ZrMoN₂ (P6̄) was studied in rev-vdW-DF2, where its density of states N(E) averaged over approximately E_F ± 0.4 eV equals 0.211 states/eV per atom.

HfSc₅Ru₈In₂ (P2/m) was studied in r2SCAN+SOC, where its density of states N(E) averaged over approximately E_F ± 0.4 eV equals 0.760 states/eV per atom.

FeRh2In (Pm-3m) was studied in SOGGA, where its density of states N(E) averaged over approximately E_F ± 0.4 eV equals 0.744 states/eV per atom, its spin polarisation in the vicinity of the Fermi level equals -60.78 %, its maximum site-projected spin moment equals 3.209 μ_B, its E_MCA (positive: easy axis, negative: easy plane) equals 0.000 meV per atom, its magnetocrystalline anisotropy constant K (K > 0 for an easy axis) equals 0.000 MJ/m³ and its orbital magnetic moment of the most magnetic element equals 0.069 μ_B.

Within LDA, LiGe₂P₃ (Cm) is found to have a density of states N(E) averaged over approximately E_F ± 0.4 eV of 0.171 states/eV per atom and a ΔE vs. Imm2 order of 60.06 meV per atom.

VCoSi (Pnma) (+3% biaxial strain in the (010) plane, other dimensions held) was studied in PBEsol, where its density of states N(E) averaged over approximately E_F ± 0.4 eV equals 0.823 states/eV per atom, its strain energy E_s equals 30.92 meV per atom and its ⟨σ_∥⟩ (tension positive) equals 13.29 GPa.

P₄Te₃ (R3̄m) was studied in LDA, where its density of states N(E) averaged over approximately E_F ± 0.4 eV equals 0.240 states/eV per atom.

Within LDA+U, CaCo₂Ge₂ (I4/mmm) is found to have a density of states N(E) averaged over approximately E_F ± 0.4 eV of 0.565 states/eV per atom.

Sc₃CoRh₂Pt₆ (C2/m) was studied in HSE06, where its density of states N(E) averaged over approximately E_F ± 0.4 eV equals 0.422 states/eV per atom, its spin polarisation in the vicinity of the Fermi level equals 4.62 % and its maximum site-projected spin moment equals 2.502 μ_B.

Mg₂Pd₅Ag₃Au₂ (Cm) (P = 2.5 GPa) was studied in HSE06, where its density of states N(E) averaged over approximately E_F ± 0.4 eV equals 0.248 states/eV per atom.

Ti8CoPd3 (P4/mmm) (+3% biaxial strain in the (110) plane, other dimensions held) was studied in PBEsol, where its density of states N(E) averaged over approximately E_F ± 0.4 eV equals 0.887 states/eV per atom, its spin polarisation in the vicinity of the Fermi level equals -0.73 %, its strain energy E_s equals 26.07 meV per atom and its ⟨σ_∥⟩ (tension positive) equals 8.930 GPa.

Within PBEsol, Gd₃SbO₃ (C2/m) (remark: not the ground state) is found to have a density of states N(E) averaged over approximately E_F ± 0.4 eV of 1.838 states/eV per atom, a spin polarisation in the vicinity of the Fermi level of -96.03 % and a maximum site-projected spin moment of 6.740 μ_B.

Within MGGAC, K2ZrPoO6 (P4/mmm) (P4/mmm order with 33% unlike pairs) is found to have a density of states N(E) averaged over approximately E_F ± 0.4 eV of 0.216 states/eV per atom.